First-principles data

r2SCAN+rVV10 predicts that O4 S1 Zn1 [F4̄3m] has a magnetization M of 0.00 μB per atom.
r2SCAN meta-GGA predicts that Dy3 Mo1 O7 [C222₁] (remark: 4f moments left out; the magnetic order is undecided) has a magnetization M of 0.09 μB per atom.
r2SCAN+rVV10 predicts that YFe4Ge2 [Pnnm] has a magnetization M of 1.39 μB per atom.
r2SCAN meta-GGA gives C9 Zr10 [C2/c] a magnetization M of 0.00 μB per atom.
r2SCAN+rVV10 gives S4 Sc6 Si1 [Cmcm] (remark: the magnetic order is undecided) a magnetization M of 0.00 μB per atom.
r2SCAN meta-GGA predicts that In1 Pd8 Sb2 [C2/m] has a magnetization M of 0.00 μB per atom.
r2SCAN meta-GGA gives La1 O4 Sr3 [C2/m] a magnetization M of 0.00 μB per atom.
HSE06 hybrid DFT gives O7 Ra3 Ti2 [Fmm2] a magnetization M of 0.00 μB per atom.
r2SCAN meta-GGA predicts that double perovskite LiLa₂MoO₆ (remark: the magnetic order is undecided) has a magnetization M of 0.10 μB per atom.
HSE06+D3 predicts that Cd4OS3 [Pmn21] has a magnetization M of 0.00 μB per atom.
r2SCAN+rVV10 predicts that Nb1 Pb15 Te24 [P1] has a magnetization M of 0.03 μB per atom.
r2SCAN meta-GGA gives Al4 La1 Sr1 [R3̄m] a magnetization M of 0.00 μB per atom.
r2SCAN meta-GGA gives K1 O10 V4 [Cmcm] (remark: the magnetic order is undecided) a magnetization M of 0.00 μB per atom.
HSEsol predicts that Ag2 B1 In1 S4 [I4̄] has a magnetization M of 0.00 μB per atom.
r2SCAN meta-GGA gives Mn7Si3O14 [P21] a magnetization M of 0.00 μB per atom.
r2SCAN meta-GGA gives Mg3 Nd4 Os2 [P2/m] (remark: 4f moments left out) a magnetization M of 0.00 μB per atom.
r2SCAN meta-GGA predicts that Lu2RuAl4Ge2 [I4/mmm] has a magnetization M of 0.00 μB per atom.
r2SCAN meta-GGA predicts that Al1 C1 Fe3 [R3̄m] has a magnetization M of 0.00 μB per atom.
r2SCAN meta-GGA gives SmCo9Si2 [I41/amd] (remark: 4f moments left out) a magnetization M of 1.07 μB per atom. As measured, it has a saturation moment per atom of 0.717 μB.
r2SCAN+U gives Ba7 Ca1 Nb4 O24 V4 [Cm] a magnetization M of 0.00 μB per atom.
r2SCAN meta-GGA predicts that Heusler CeAg₂In (remark: the magnetic order is undecided) has a magnetization M of 0.00 μB per atom.
r2SCAN meta-GGA gives Ge2 O6 Ti1 [P4₂/mnm] a magnetization M of 0.00 μB per atom.
r2SCAN+rVV10 predicts that Hf1 Ni2 Sb1 [P6₃/mmc] has a magnetization M of 0.00 μB per atom.
r2SCAN meta-GGA predicts that Hf3 N4 [Cmcm] has a magnetization M of 0.00 μB per atom.